DFT results

Si: silicon with 1 N and 2 S added, and 4 Si removed, in charge state +1, structure f0fcea by PBEsol → energy difference ΔE with respect to the starting configuration -0.52 eV